DFT results

According to HSE, chlorine at an interfacial interstitial position in the MoSi₂(001)/Si(110) contact (1.59 x 10^14 cm^-2) (remark: another sort of site lies lower; a lone dopant may differ; an idealized interface; the same calculation in r2SCAN failed its lab check) has a barrier height for electrons (Φ_B,n) of 0.46 eV and a SBH for holes of 0.69 eV. According to HSE06 + SOC, the junction between CdTe and HgMgTe (68.75% Hg) (substrate: CdTe(001)) has a conduction-band edge of the second layer above that of the first layer of -0.575 eV, a valence-band edge of the first layer above that of the second layer of -0.168 eV, a calculated energy gap of the first layer of 1.266 eV and a calculated energy gap of the second layer of 0.524 eV.